DFT results

Task: estimate the CCSD(T)//ωB97X-D3(BJ) result for the gas-phase dissociative ionization e⁻ + C2F5Br → CF3CFBr⁺ + F + 2 e⁻ (parent molecule: bromopentafluoroethane).
Answer: thermochemical threshold energy at 0 K 13.76 eV

Task: estimate the PBE0-D3(BJ)//ωB97X-D3(BJ) result for the gas-phase dissociative ionization e⁻ + SeHEt → SeH⁺ + C2H5 + 2 e⁻ (remark: not checked against measurements).
Answer: thermochemical threshold energy at 0 K 12.36 eV

Task: estimate the B2GP-PLYP-D3(BJ)//ωB97X-D3(BJ) result for the electron-induced dipolar dissociation of gaseous GeHF2Cl into F⁻ and GeHFCl⁺ (remark: not checked against measurements).
Answer: thermochemical threshold energy at 0 K 10.51 eV

Task: estimate the PBE0-D3(BJ)//ωB97X-D3(BJ) result for the F-loss channel forming SiHF2⁻ in DEA to gaseous SiHF3 (remark: not checked against measurements).
Answer: thermochemical threshold energy at 0 K 5.11 eV

Task: estimate the r²SCAN-D4//ωB97X-D3(BJ) result for the gas-phase ion-pair formation e⁻ + InCl2(OMe) → InCl2⁻ + OCH3⁺ (rearranged) + e⁻ (remark: not checked against measurements).
Answer: thermochemical threshold energy at 0 K 6.87 eV

Task: estimate the CCSD(T)//ωB97X-D3(BJ) result for the gas-phase dissociative ionization e⁻ + ZnMe(SMe) → Zn(SMe)⁺ + CH3 + 2 e⁻ (remark: not checked against measurements).
Answer: thermochemical threshold energy at 0 K 10.95 eV

Q: What does B2GP-PLYP-D3(BJ)//ωB97X-D3(BJ) give for the gas-phase dissociative ionization e⁻ + Mn(allyl)2 → Mn(allyl) + allyl⁺ + 2 e⁻ (remark: not checked against measurements; a ground state's spin is unsure; spin-contaminated)?
A: The thermochemical threshold energy at 0 K is 10.16 eV.

Q: What does ωB97M-V//ωB97X-D3(BJ) give for the gas-phase dissociative electron attachment e⁻ + GeBr4 → GeBr3 + Br⁻ (remark: not checked against measurements)?
A: The thermochemical threshold energy at 0 K is -0.26 eV.

Task: estimate the ωB97M-V//ωB97X-D3(BJ) result for the gas-phase dissociative ionization e⁻ + HfCl4(thf) → HfCl3(thf) + Cl⁺ + 2 e⁻ (thf: tetrahydrofuran) (remark: not checked against measurements).
Answer: thermochemical threshold energy at 0 K 18.16 eV

Q: What does B2GP-PLYP-D3(BJ)//ωB97X-D3(BJ) give for the formation of the Ga(NCO)2⁺/NCO⁻ ion pair in electron collisions with free Ga(NCO)3 molecules (remark: not checked against measurements)?
A: The thermochemical threshold energy at 0 K is 8.75 eV.

Q: What does CCSD(T)//ωB97X-D3(BJ) give for the gas-phase dissociative ionization e⁻ + Si2 → Si⁺ + Si + 2 e⁻ (parent molecule: disilicon) (remark: not checked against measurements)?
A: The thermochemical threshold energy at 0 K is 11.33 eV.

Q: What does PBE0-D3(BJ)//ωB97X-D3(BJ) give for the gas-phase dissociative ionization e⁻ + BH2(NEtMe) → BH(NEtMe) + H⁺ + 2 e⁻ (remark: not checked against measurements)?
A: The thermochemical threshold energy at 0 K is 17.97 eV.

Task: estimate the PBE0-D3(BJ)//ωB97X-D3(BJ) result for the gas-phase dissociative electron attachment e⁻ + SiH(NsBu2) → Si(NsBu2) + H⁻ (remark: not checked against measurements).
Answer: thermochemical threshold energy at 0 K 2.49 eV

Q: What does r²SCAN-D4//ωB97X-D3(BJ) give for the gas-phase dissociative electron attachment e⁻ + Si(NEt2)(OMe)2 → Si(NEt2)(OMe) + OCH3⁻ (remark: not checked against measurements)?
A: The thermochemical threshold energy at 0 K is 1.42 eV.

Q: What does PBE0-D3(BJ)//ωB97X-D3(BJ) give for the gas-phase electron-impact dissociative ionization e + WHCl5 → WHCl4⁺ + Cl + 2e (remark: not checked against measurements)?
A: The thermochemical threshold energy at 0 K is 10.37 eV.

Task: estimate the r²SCAN-D4//ωB97X-D3(BJ) result for the gas-phase dissociative ionization e⁻ + InMeBr → InMe⁺ + Br + 2 e⁻ (remark: not checked against measurements).
Answer: thermochemical threshold energy at 0 K 9.77 eV